hexagonal FeInO3 [P63/mmc]
functional: r2SCAN meta-GGA
shear modulus: 74 GPa
Young's modulus E: 196 GPa

Cu2CdSnTe2S2 [Fmm2]
functional: r2SCAN meta-GGA
κ-weighted median phonon MFP (r2SCAN, BTE, 300 K): 99.6 nm
proportion of the scattering of heat-conducting phonons due to four-phonon processes at 300 K with the r²SCAN meta-GGA: 17.5 %

Ba3SeO6 [R-3], (01-12) surface
functional: r2SCAN meta-GGA
E_surf: 0.69 J m⁻²

monoclinic InTaO4
functional: Boltzmann equation in r2SCAN
proportion of κL due to wave-like phonon tunnelling at 300 K (Boltzmann equation, r2SCAN): 2.60 %
r2SCAN Boltzmann-transport lattice thermal conductivity anisotropy (highest/lowest direction) at 300 K: 1.68
lowest directional κL at 300 K (r2SCAN, phonon BTE): 9.54 W/(m K)
average phonon linewidth-to-frequency ratio at 300 K from the Boltzmann transport equation with r2SCAN: 1.42 %
avg. lattice thermal conductivity (LTC) at 300 K with the r2SCAN meta-GGA: 12.76 W/(m K)